Computed values

Task: estimate the r2SCAN with spin–orbit coupling result for monoclinic CH4MoN2O4 (space group P2/c, #13).
Answer: valence spin splitting 0.00 meV, valence spin splitting coefficient α 0.00 eV Å, conduction spin splitting 0.00 meV and conduction spin splitting coefficient α 0.00 eV Å

Task: estimate the r2SCAN+rVV10 result for orthorhombic Tl2CaCl4 (space group Pbca, #61).
Answer: volume 31.2 Å³ per atom

Task: estimate the r2SCAN result for Sr4CaSi3 (space group I4/mcm).
Answer: absorption of a small sphere in water (400 to 700 nm) 14 μm²/μm³ and absorption of a small sphere in water (700 to 1350 nm) 3.7 μm²/μm³

Task: estimate the r2SCAN result for rhombohedral Cs2Cu2PuO6 (space group R-3m, #166).
Answer: net magnetic moment 0.00 μB per atom

Task: estimate the HSE06 result for cubic Ba4CaNb3O12 (space group Im-3m, #229).
Answer: theoretical band gap 0.00 eV

Task: estimate the r2SCAN shifted to the HSE06 gap result for Cd2PdO4 (space group Pbam).
Answer: theoretical onset above band gap 0.74 eV, onset of direct absorption at 10 per μm 3.11 eV, direct absorption at 589 nm 0.00 per μm and efficiency of an ideal solar cell 0.5 μm thick by direct absorption 6.2 %

Task: estimate the HSE06 result for Sr2PdSb2 (space group C2/m).
Answer: theoretical band gap with spin-orbit coupling 0.00 eV

Task: estimate the r2SCAN with spin–orbit coupling result for cubic MnNiPtIn (space group F-43m, #216).
Answer: orbital moments (spins along a, Mn) 0.017 μB, orbital moments (spins along a, Ni) 0.033 μB and orbital moments (spins along a, Pt) 0.030 μB

Task: estimate the r2SCAN result for orthorhombic CaAg2Ga6 (space group Immm, #71).
Answer: permittivity at 633 nm (ε1) -4.4 and permittivity at 633 nm (ε2) 31

Task: estimate the r2SCAN shifted to the HSE06 gap result for monoclinic Ba2UO2(PO4)2 (space group C2/m, #12).
Answer: refractive index at 589 nm (along b) 1.71, refractive index at 589 nm (nearly perpendicular to the bc plane) 1.73 and refractive index at 589 nm (at 6° from c) 1.79

Q: What does r2SCAN+rVV10 give for orthorhombic LaInSnBi (space group Pmmm, #47)?
A: The quadrupole coupling size (In) is 166 MHz, the highest NQR line (In) is 26.1 MHz, the field gradient Vzz (Sn) is 21.9 ×10²¹ V/m², the field gradient's asymmetry (Sn) is 0.41, the field gradient Vzz (Bi) is 53.8 ×10²¹ V/m² and the field gradient's asymmetry (Bi) is 0.21.

Q: What does r2SCAN+rVV10 give for rhombohedral Li4CuAt5 (space group R3m, #160)?
A: The formation energy is -0.89 eV per atom.